Calculated properties

PBEsol on HSE06 geometries run on monoclinic ZrO2 (P21/c), Cl on O's site next to Sc on Zr's site, charge -1, spin 1/2, on the O site with 3 Zr at a mean 2.09 Å, about C1 symmetry, nucleus: Zr with 6 O at 2.11 to 2.28 Å and 1 Cl at 2.44 Å, with the most spin finished: N↑ − N↓ in the atom's Voronoi cell = 0.281 electrons
LAK + Landauer transport run on silver at a Σ3 (110) twist grain boundary in body-centered cubic molybdenum, substituted for Mo, areal solute concentration 1.19 atoms/nm² (remark: the same calculation in r2SCAN missed its lab check on pure metals' clean boundaries; may not be converged) finished: solute-induced increase in specific grain boundary resistance = 0.094 fΩ m², RA product = 0.886 fΩ m², ⟨R⟩, average electron reflection probability = 49.6 %, area-normalised Landauer conductance, G/A = 0.5601 ×10¹⁵ S/m²
DFT (r2SCAN) run on In-Ga-Zn oxide (amorphous, 2:3:1 metal atomic ratio), In atom (bonded to 6 O; 3.78 Å from the defect) at an O vacancy holding one H (charge +1; as H on metal; the missing O was bonded to 2 In and 2 Ga; nearest metals In at 2.1 Å, Ga at 2.2 Å, Ga at 2.4 Å, In at 2.5 Å and Zn at 2.9 Å) (remark: not checked against measurements; a learned potential made the glass; without the cell's charged background, about 0.2 eV higher per unit of positive charge; with the core hole its sign may differ) finished: ΔEB(In 1s, initial state) with respect to the pristine-film In average = -0.15 eV, initial-state In 1s core-level binding energy shift relative to the same atom in the defect-free structure = -0.01 eV
DFT (r2SCAN) run on amorphous Ga-Zn oxide (Ga:Zn = 5:1), O atom (bonded to 3 Ga; 2.70 Å from the defect) at an O vacancy holding two H (charge +2; as one H on metal and a hydroxyl; the missing O was bonded to 3 Ga; nearest metals Ga at 1.8 Å, Ga at 2.0 Å, Ga at 2.2 Å, Ga at 3.1 Å and Zn at 3.6 Å) (remark: not checked against measurements; a learned potential made the glass; without the cell's charged background, about 0.2 eV higher per unit of positive charge; with the core hole its sign may differ) finished: ΔEB(O 1s, initial state) with respect to the pristine-film O average = 0.28 eV, initial-state O 1s core-level binding energy shift relative to the same atom in the defect-free structure = 0.29 eV
r²SCAN-D4/SMD//B3LYP-D4 with no outer waters run on reaction of [WO(OH)3(H2O)2] with C6H6O2 in water to give [WO(C6H4O2)(OH)(H2O)2] and 2 H2O, ligand, in any protonation state: catecholate (remark: not checked against measurements, and ωB97M-V/SMD's mean absolute error on binding constants is 9.3 log units) finished: decadic logarithm of Keq at 25 °C = 5.7
r²SCAN+rVV10//rev-vdW-DF2 run on Hf(NH2)(HI)I on Hf/N-terminated HfN(100) (remark: the same calculation in rev-vdW-DF2 missed its lab check; some starts fell apart, so it may be short-lived) finished: formation energy referenced to solid Hf and gas-phase HI, NH3 and H2 = -4.28 eV
DD-RSH-CAM run on C-type lanthanum sesquioxide, Cl_O defect (remark: this charge state isn't settled) finished: nearest-neighbour Cl–La distance, charge state +1 = 2.69 Å, distance of the Cl atom from the lattice site, charge +1 = 0.44 Å, nearest-neighbour Cl–La distance, charge state 0 = 2.70 Å, distance of the Cl atom from the lattice site, charge 0 = 0.45 Å
ωB97M-V/SMD//B3LYP-D4 run on second transition state of attack by aqueous H3PO4 with H3O⁺ on the SiCN model cluster Si(CH3)2(NH2)-NHSiH3 (Si–N cleavage pathway), 3 further explicit waters, etchant at 1 mol/L, its parts already together, associative path; at this point: H transfer finished: WBI(Si–N_leaving) = 0.69, net atomic charge of the silicon centre from intrinsic atomic orbitals = 1.57 e, IAO charge on the leaving N = -1.08 e
r²SCAN ΔSCF on r²SCAN+rVV10 geometries run on clean β-Ga2O3(010) surface, surface O atom (bonded to 2 Ga, and to Si of the adsorbate; 0.1 Å above the adsorbate-free surface's top heavy atom) beside reacted trisilylamine (split into H8NSi3 (on Ga and O) and H (on Ga)), surface coverage 0.73 nm⁻² (remark: its lab check passed, but had no case like this; the surface is metastable, as it has a lower form; other products may be lower) finished: O 1s binding energy (referenced to the vacuum level of the adsorbate-free surface, calibrated to one measured line) = 537.63 eV, O 1s chemical shift referenced to the substrate's own O 1s line = 1.29 eV, initial-state component of the O 1s binding energy shift with respect to the substrate line = 1.01 eV, final-state contribution to the O 1s core-level shift relative to the substrate peak = 0.28 eV
r²SCAN+rVV10 run on vacuum-separated HfO2 (111) slab containing 6 cation layers and constructed from the monoclinic structure (space group P21/c), bare surfaces, 1 La_Hf paired with 1 H_i per 49 Å² of cell area, dopants in the surface cation layer (remark: not checked against measurements) finished: average bond-vector change from doping in cation layer 1, counting from the doped side = 0.28 Å, average bond-vector change from doping in cation layer 2, counting from the doped side = 0.10 Å, average bond-vector change from doping in cation layer 3, counting from the doped side = 0.05 Å, average bond-vector change from doping in cation layer 4, counting from the doped side = 0.02 Å, average bond-vector change from doping in cation layer 5, counting from the doped side = 0.01 Å, average bond-vector change from doping in cation layer 6, counting from the doped side = 0.01 Å
r²SCAN+rVV10 run on O-deficient orthorhombic Pca2_1 ZrO2 with uncompensated vacancies on 3.12% of the O sites, Zr32O62 supercell of a (111) film at +2% biaxial strain, uniform switching path where polar and spacer layers trade places in function finished: volume per cation at the transition state = 34.39 Å³, calculated band gap (at the transition state) = 1.3 eV
HSE06 on r²SCAN geometries run on amorphous InZnO_x (In/Zn = 1/5), O atom (bonded to 4 Zn; 2.53 Å from the defect) at interstitial H (charge -1; as H on metal; nearest metals Zn at 1.6 Å, Zn at 1.6 Å, Zn at 2.6 Å, Zn at 2.7 Å and Zn at 2.9 Å) (remark: such values missed their lab check; a learned potential made the glass; the structure isn't a minimum in HSE06; usually not the lowest form at this charge; includes a lasting rearrangement of the glass) finished: ¹⁷O NMR quadrupolar coupling parameter C_Q = 2.65 MHz
G0W0@ωB97X-D3(BJ)//ωB97X-D3(BJ) run on gaseous MoOCl(NH2), name: amidochlorooxomolybdenum (remark: not checked against measurements; a ground state's spin is unsure) finished: ionisation energy of occupied level 13, counted from the highest, degenerate levels grouped = 17.2 eV, ionisation energy of occupied level 14, counted from the highest, degenerate levels grouped = 24.2 eV, ionisation energy of occupied level 15, counted from the highest, degenerate levels grouped = 26.7 eV, ionisation energy of occupied level 16, counted from the highest, degenerate levels grouped = 28.3 eV
r²SCAN ΔSCF on r²SCAN+rVV10 geometries run on bare TiN(100), N atom (bonded to 2 C and Sn; N-C 1.44 Å, N-Sn 2.02 Å) of intact adsorbed Sn(NMe2)4, coverage 0.86 per nm² (remark: not checked against measurements; at best metastable, as a reacted form is lower; the hole is probably overscreened in this small cell; a charge-transfer final state, so the main line may lie higher) finished: work-function-corrected N 1s binding energy shift (adsorbate-free surface Φ added) from N bonded to 2 C and Sn in tetrakis(dimethylamido)tin(IV) vapour = -1.13 eV, final-state (screening) part of the N 1s shift (relative to N bonded to 2 C and Sn in gaseous Sn(NMe2)4, after adding the adsorbate-free surface's work function) = -1.47 eV
transition-state theory on ωB97M-V//r²SCAN+rVV10 run on low-cristobalite SiO2(101) with 4.9 single silanol groups per square nanometre, reaction O-H* + VOCl3 → O-VCl3(OH)* (addition across a double bond), periodic surface cell, 1.63 nm² (remark: not checked against measurements; a lower path may exist) finished: log k (base 10, s⁻¹) referenced to the adsorbed state, T = 300 °C = 1.9, log k (base 10, s⁻¹) referenced to the adsorbed state, T = 400 °C = 3.4
optB88-vdW//rev-vdW-DF2 run on elementary step NH3* ⟶ NH2* + H* on a Ru(10-15) surface precovered with 2,4-dimethylpentadienyl (C7H11) at 1.2 nm⁻², 1.69 nm² cell, dmpd: 2,4-dimethylpentadienyl (remark: not checked against measurements) finished: ΔE of reaction with adsorbates at infinite separation = -0.53 eV
r²SCAN+rVV10 run on Si0.5Ge0.5(100) fully covered by OH–Si–Ge–H dimers, with the adsorbates on alternating sides of the row, etch step (*Ge)2(*GeH)Si(OH) + HF(g) + HF(g) → (*Ge)2(*GeH)SiF + HF(g) + H2O(g) (HF replacing OH, with a second HF as the proton's relay), cleavage of the 1.66 Å bond of the Si initially coordinated by O at 1.66 Å and Ge at 2.39, 2.39 and 2.46 Å, cell area 1.22 nm² (remark: this method missed its lab check on barriers; one random arrangement of the alloy) finished: Ea (from the adsorbed state) = 1.00 eV, maximum energy increase from any state to any later state along the reaction path, counting desorption = 1.05 eV
HISS run on hydrogen interstitial (H_i) in a-In-Ga-Sn-O with In:Ga:Sn = 4:1:1 (remark: a learned potential made the glass; not checked against measurements; some of its traps are shallow in r2SCAN, and may ionise in a larger cell) finished: std. dev. over samples of the +1/-1 transition energy level, most stable site for each charge = 0.26 eV
DFT (PBEsol) run on substitutional Ti–V_Al pair diffusion along the Σ3 (112)[1-10] symmetric tilt grain boundary in CsCl-type IrAl (remark: not checked against measurements) finished: energy change on moving the defect from bulk IrAl to the boundary (negative if energetically favourable) = 0.02 eV
optB88-vdW//rev-vdW-DF2 run on CH3N(C)CHCH(O)N(CH2)CH3 adsorbed on the Co(0001) surface (remark: the same calculation in rev-vdW-DF2 missed its lab check) finished: E_form using CH4, NH3, H2O and H2 gases as references = 6.89 eV
hybrid DFT (HSE06) run on BN (F-43m), Mg on B's site next to a vacancy of N, charge -1, spin 1/2, about Cs symmetry, nucleus: N with 4 B at 1.54 to 1.59 Å, 4.12 Å from the atom with the most spin, mean of 2 alike finished: integrated p spin density inside the atomic PAW sphere = 0.010 electrons
r²SCAN with semicore states run on amorphous GaZnO_x (Ga/Zn = 1/2), Zn atom (bonded to 4 O at 1.90 to 2.06 Å), sample 6, generated by quenching, no defect introduced (remark: such values missed their lab check; a learned potential made the glass) finished: C_Q(⁶⁷Zn) = 20.2 MHz
LAK on r²SCAN geometries run on amorphous InGaO_x (In/Ga = 1/2), O atom (bonded to 1 In and 2 Ga; 3.13 Å from the defect) at an O vacancy (charge +2; the missing O was bonded to 2 In and 1 Ga; nearest metals Ga at 2.1 Å, In at 2.2 Å, In at 2.4 Å, Ga at 2.9 Å and Ga at 3.4 Å) (remark: such values missed their lab check; a learned potential made the glass) finished: ¹⁷O NMR quadrupolar coupling parameter C_Q = 4.39 MHz
r²SCAN+rVV10 on rescaled rev-vdW-DF2 geometries run on F in-diffusion at Si/Ti-terminated TiSi(210), axes b < c < a, the most weakly bound atom of an adsorbed layer of 10.3 F atoms/nm² (10 per cell), with the others left on the surface, from its most stable site on the surface to that up to 2.15 Å deep (remark: not checked against measurements; metastable, as a structure with a displaced host atom lies lower) finished: effective barrier for the overall process, ZPE not included = 2.52 eV